- the first intermediate in the aqueous cleavage of the Si-O bond of Si(OH)3-OTi(OH)3 (a cluster model of a silicate of Ti) by water (helped by H3PO4), 3 further explicit waters, etchant at 1 mol/L, associative path; at this point: adduct: B3LYP-D4/C-PCM internuclear distance of the scissile Si–O bond to the leaving group 1.722 angstrom
- wurtzite AlN with La on 33.3% of the cation sites, (0001) film at -2% biaxial strain, one quasi-random Al32La16N48 cell: GGA-PBEsol (remark: the same calculation in r2SCAN+rVV10 missed its lab check) square of the thickness-mode electromechanical coupling factor kt 1.9 %
- amorphous In-Ga-Zn oxide (In:Ga:Zn = 5:1:6), In atom (bonded to 5 O and 1 H; to 6 O without the defect; 1.89 Å from the defect) at an O vacancy holding two H (charge +2; as one H on metal and a hydroxyl; the missing O was bonded to 1 In and 3 Zn; nearest metals Zn at 1.8 Å, In at 2.0 Å, Zn at 2.4 Å, Zn at 2.4 Å and In at 3.6 Å): LAK on r2SCAN geometries (remark: such values missed their lab check, which had only other elements; a learned potential made the glass; includes a lasting rearrangement of the glass) nuclear quadrupole interaction constant C_Q(¹¹⁵In) 103 MHz
- Si-O bond cleavage in Si(OH)3-OH by HF2⁻ in aqueous solution, 1 further explicit water, etchant at 1 mol/L, associative path: ωB97M-V/SMD//B3LYP-D4 (remark: this method missed its lab check; with so few waters the separated reactants lie too high, so the etchant seems too reactive) G(reactant complex) − G(separated reactants) at 25 °C 6.0 kJ mol⁻¹, G_rel of the 1st TS (forming Si–F bond, 25 °C, zero at separated reactants) 35.8 kJ mol⁻¹, Gibbs energy of the addition intermediate at 25 °C measured from the isolated reactants 21.5 kJ mol⁻¹, Gibbs free energy of TS2 (Si–O bond cleavage with H transfer) relative to the separated reactants at 25 °C 26.5 kJ mol⁻¹, relative free energy of the product complex (PC) at 25 °C, with the sum of the isolated reactants set to zero -2.1 kJ mol⁻¹
- amorphous HfO2 with 6.7 OH/nm², reaction Hf(NMe2)4 → HfC8H24N4(H)* (in which the surface's O-H bond parts, with what it took from the surface in brackets; Hf(NMe2)4 = tetrakis(dimethylamido)hafnium) at a full inhibitor layer of methoxytrimethylsilane (bound by SiMe3(OMe) + H* → SiC3H9* + CH4O; 2.5 per nm²), less one molecule per cell,, 1.19 nm² cell, gas at 10 Pa: transition-state theory on r2SCAN+rVV10 (remark: not checked against measurements; from a constrained structure, not a true saddle; one patch of a glass that a learned potential made; the product can fall back, so it assumes a further step that takes 1 s; with estimated vibrations) log10(r_net / s⁻¹) per site at 150 °C, competing reactions neglected -6.9, log10(r_net / s⁻¹) per site at 250 °C, competing reactions neglected -9.5, log10(r_net / s⁻¹) per site at 350 °C, competing reactions neglected -11.3
- unsupported (001) slab of rutile SnO2 (space group P42/mnm) containing 11 cation layers, bare: r2SCAN on r2SCAN+rVV10 geometries (remark: not checked against measurements) surface energy σ (mean of both faces) 2.1 J/m^2, relative energy with respect to the bulk rutile phase (P42/mnm) 548.8 meV per cation, absolute vacuum-level difference between the two surfaces 0.00 eV
- α-quartz silicon dioxide, vanadium substitutional on silicon, charge 0, spin 1/2, about C2 symmetry, nucleus: O with 1 Si at 1.62 Å and 1 V at 1.76 Å, 1.76 Å from the atom with the most spin, mean of 2 alike: PBEsol on HSE06 geometries ¹⁷O isotropic hyperfine coupling constant 1.93 MHz, ¹⁷O axial hyperfine parameter b with A∥ = a + 2b -5.61 MHz, e²qQ/h for ¹⁷O -3.02 MHz, site spin magnetisation (Voronoi-cell integration) 0.018 electrons
- gaseous HfI2, name: hafnium diiodide: binary-encounter-Bethe (BEB) theory on Hartree-Fock orbitals with an ωB97M-V threshold (remark: not checked against measurements; Hartree-Fock's electronic state may differ from DFT's; spin-contaminated) rate coefficient for ionization by electron impact (Maxwell–Boltzmann distribution, k_BT_e = 2 eV) 1.2e-15 m³/s, rate coefficient for ionization by electron impact (Maxwell–Boltzmann distribution, k_BT_e = 3 eV) 7.4e-15 m³/s, rate coefficient for ionization by electron impact (Maxwell–Boltzmann distribution, k_BT_e = 5 eV) 3.7e-14 m³/s, rate coefficient for ionization by electron impact (Maxwell–Boltzmann distribution, k_BT_e = 10 eV) 1.5e-13 m³/s